Calculated properties

compound	method	λ⟨ω²⟩ (r2SCAN, with any SOC correction) [meV²]	logarithmic average phonon frequency ω_log [meV]
C15 TiCr2	r2SCAN meta-GGA	221	28.0